Computed values

ZrGeTe3Se (No. 36); r2SCAN+rVV10; pressure derivative of the band gap: -164 meV/GPa; computed dE_g/d ln V: 3.62 eV; computed derivative of the smallest direct gap with respect to ln V: 3.07 eV; hydrostatic bulk modulus: 22.2 GPa
K2Mn(SO4)F3 (Pbcn); r2SCAN+U; pressure derivative of the band gap: -6.1 meV/GPa; computed dE_g/d ln V: 0.21 eV; computed derivative of the smallest direct gap with respect to ln V: 0.18 eV; fractional change in magnetic moment per fractional change in volume: 0.07; hydrostatic bulk modulus: 34.5 GPa